When the product complex of the gas-phase ligand exchange VCl4 + Al(N(CH3)2)3 → V(N(CH3)2)Cl3 + Al(N(CH3)2)2Cl (doublet) is calculated with ωB97X-D3(BJ), the total spin population on the atoms of the first reactant is 1.17.

When the reactant complex of the gas-phase abstraction Nb(CH3)3Cl2 + OH → Nb(CH2)(CH3)2Cl2 + H2O (doublet) is calculated with ωB97X-D3(BJ), the total spin population on the atoms of the first reactant is 0.47.